1. ordered Hg0.6Cd0.4Se (R3m): r²SCAN (remark: without LO-TO splitting) highest Γ-point phonon frequency 186 cm⁻¹
2. Ga4Ge4TeS3 (Pm): rVV10 heat of formation -0.38 eV atom⁻¹